With DFT-r2SCAN, we obtain for Lu₄O₄HF₃ [Pm] a calculated band gap of 4.82 eV.
With WC, we obtain for Nb₂N [P4₂/mnm] a calculated band gap of 0.00 eV. Experimentally, Nb2N (hexagonal, P63/mmc) has a band gap of 0 eV (a metal, no gap).
With LAK, we obtain for ScAlB₂N₄ [Pm] a calculated band gap of 2.86 eV.
With DFT-HSE06, we obtain for Al₃Tl₂P₃S₃ [Pm] a calculated band gap of 2.00 eV.
With vdW-DF2, we obtain for ordered CdS₀.₇₅Te₀.₂₅ [R3m] a calculated band gap of 0.00 eV.
Calculations on FrKI₂ [R3̄m] with DFT-HSE06 yield a calculated band gap of 4.57 eV.
Calculations on Ta4Ge3Sn [R3m] with DFT-HSE06 yield a calculated band gap of 0.00 eV.
Calculations on LaY3 [P-6m2] with DFT-HSE06 yield a calculated band gap of 0.00 eV.
With DD-RSH-CAM, we obtain for MgCdSSe [R3m] ((0001) plane strained biaxially by -1.5%) a calculated band gap of 2.76 eV.
With r2SCAN+D3(BJ)-ATM, we obtain for HfCuGa₂ [P4/mmm] a calculated band gap of 0.00 eV.
Calculations on B₄P₂AsSb [P3m1] with CAM-B3LYP yield a calculated band gap of 3.77 eV.
With AM05, we obtain for Sc₃In₂Al [P4/mmm] a calculated band gap of 0.00 eV.
With HSEsol, we obtain for Fr₂KIBr₂ [C2/m] a calculated band gap of 4.52 eV.
With CAM-B3LYP, we obtain for Li₆Cl₂I₃Br [P1] a calculated band gap of 7.99 eV.
With DD-r2SCANH, we obtain for V₂O₅ [Fdd2] a calculated band gap of 6.12 eV. In experiments on V2O5 (phase not stated), the optical gap is 2.2 eV (undoped).
With M05-2X, we obtain for CsMg₂Cd₂Bi₃ [P4mm] a calculated band gap of 2.83 eV.